First-principles data

Compound	Space group	System	Method	Remark	Result
cesium tribromide	R-3m	-	AM05	-	average high-frequency dielectric constant 3.659; long-wavelength index of refraction (isotropic average) 1.913; signed birefringence (n_ε − n_ω) 0.701
ordered LuCl₁.₅I₁.₅	P-6	at the lattice parameters of La₂Cl₃I₃	SG4	-	average high-frequency dielectric constant 4.872; long-wavelength index of refraction (isotropic average) 2.207; signed birefringence (n_ε − n_ω) 0.098
Sr2BiSbO6	R-3	-	DFT-r2SCAN	-	average high-frequency dielectric constant 4.598; long-wavelength index of refraction (isotropic average) 2.144; signed birefringence (n_ε − n_ω) -0.081
TiRbKF₄Cl₂	Cm	-	r2SCAN+D3(BJ)-ATM	-	average high-frequency dielectric constant 2.538; long-wavelength index of refraction (isotropic average) 1.593
GaB₄As₄Sb	I-4	-	DFT-PBEsol	-	average high-frequency dielectric constant 11.54; long-wavelength index of refraction (isotropic average) 3.397
ordered Sc₀.₈Ga₀.₂N	Immm	-	DFT-PBEsol	doubtful	average high-frequency dielectric constant 10.80; long-wavelength index of refraction (isotropic average) 3.286
MgBeHg2Te4	I-42m	-	DFT-r2SCAN	doubtful	average high-frequency dielectric constant 8.907; long-wavelength index of refraction (isotropic average) 2.984
Cd₃Mg₂S₂Te₃	Imm2	-	DFT-r2SCAN	-	average high-frequency dielectric constant 5.793; long-wavelength index of refraction (isotropic average) 2.407